Simulation summary

formula	space group	method	average volume per atom [Å³/atom]
SiC2N4	Pn-3m	LDA	20.8
Mo8Pd	I4/mmm, No. 139	r2SCAN+SOC	15.7